Computed values

Crystal  Case  Functional  Average Ni–O bond length [angstrom]  Average Bi–O bond length [angstrom]  Shortest intermolecular F···H distance [angstrom]  Shortest intermolecular C···H distance [angstrom]  Smallest intermolecular H–H separation [angstrom]  Shortest intermolecular Bi···C distance [angstrom]
solid BiNi(thd)2(hfac)3  molecular crystal, space group P21/c, 4 formula units per primitive cell, an ordered model of a disordered crystal  rev-vdW-DF2  2.016  2.445  2.32  2.66  2.13  4.12